DFT results

[r²SCAN] CoNi₂Si₂ (I4/mmm), at the lattice parameters of WNi₂Si₂: magnetic moment per atom = 0.42 μ_B/atom
[GGA-PBEsol] Ni₅Al₃ (P3m1): magnetic moment per atom = 0.17 μ_B/atom
[LAK] V₅Ru₄Pt (P4/mmm): magnetic moment per atom = 0.61 μ_B/atom
[AM05] VPd₃ (Pm3̄m), under biaxial strain of -0.5% in the (001) plane: magnetic moment per atom = 0.31 μ_B/atom